DFT results

Q: What does BEEF-vdW give for the (11-20) surface of CoAu3Al6 (space group P3m1) (4.2 Å film) (remark: doubtful: it includes the strain energy of another functional's geometry)?
A: The surface energy is 1.1 J/m².

Q: What does AM05 give for a (110) slab of cesium hexachlororuthenate (space group Fm-3m, no. 225) (10.7 Å film) (remark: doubtful: it includes the strain energy of another functional's geometry)?
A: The surface energy is 0.1 J/m².

Q: What does vdW-DF2 give for a (001) slab of Sc-Ti-Ni compound ScTiNi (space group Pnma, no. 62) (3.7 Å film) (remark: doubtful: it includes the strain energy of another functional's geometry)?
A: The surface energy is 1.4 J/m².

Q: What does BLYP give for a (11-20) slab of Y-Pt-Ga compound YPt2Ga (space group P63/mmc, no. 194) (10.8 Å film) (remark: doubtful: it includes the strain energy of another functional's geometry)?
A: The surface energy is 0.9 J/m².

Q: What does PBEsol+U give for a (110) slab of MgZn2Te3 (magnesium zinc telluride) (space group C2221, no. 20) (17.7 Å film) (remark: doubtful: it includes the strain energy of another functional's geometry)?
A: The surface energy is 0.4 J/m².

Task: estimate the PET-OMAD-S (machine-learned potential) result for a (100) slab of CaTiN2 (calcium titanium nitride) (space group Pmmn, no. 59) (3.6 Å film).
Answer: surface energy 1.1 J/m²

Task: estimate the GGA-PBEsol result for a (11-20) slab of Zr4ZnGaC2 (zirconium zinc gallium carbide) (space group P-6m2, no. 187) (6.6 Å film).
Answer: surface energy 1.9 J/m²

Task: estimate the r²SCAN result for a (100) slab of Ti-Ir compound TiIr2 (space group Cmmm, no. 65) (7.7 Å film).
Answer: surface energy 3.2 J/m²

Task: estimate the r²SCAN result for the (100) surface of RbK2PtO4 (space group I-4m2) (12.7 Å film).
Answer: surface energy 0.6 J/m²

Task: estimate the DFT-LDA result for a (10-10) slab of Au-Ag compound Au7Ag2 (space group P-31m, no. 162) (8.6 Å film) (remark: doubtful: it includes the strain energy of another functional's geometry).
Answer: surface energy 1.6 J/m²

Task: estimate the SevenNet-l3i5 (machine-learned potential) result for a (11-20) slab of SrAg2Te2 (strontium silver telluride) (space group P-3m1, no. 164) (9.3 Å film).
Answer: surface energy 0.3 J/m²

Q: What does r²SCAN give for a (100) slab of Ca-La-Au compound Ca2LaAu2 (space group P4/mbm, no. 127) (11.8 Å film)?
A: The surface energy is 0.8 J/m².

Q: What does GGA-PBEsol give for a (001) slab of AuSnSb (gold tin antimonide) (space group Pbca, no. 61) (19.7 Å film)?
A: The surface energy is 0.6 J/m².

Task: estimate the r²SCAN result for the (110) surface of RuOsTe4 (space group P2/m) (12.8 Å film).
Answer: surface energy 0.8 J/m²

Task: estimate the PET-OMat-S (machine-learned potential) result for a (11-20) slab of SbSc2Te (space group R3m, no. 160) (6.0 Å film).
Answer: surface energy 0.7 J/m²

Task: estimate the PET-MAD-S 1.6 (machine-learned potential) result for a (10-10) slab of As2Ga3Sb (space group P31m, no. 157) (18.5 Å film).
Answer: surface energy 0.5 J/m²